DFT results

FePtNi (space group I4mm, No. 107)
functional: EAM (force field)
remark: without LO-TO splitting
highest-frequency Γ mode without LO–TO splitting: 277 cm^-1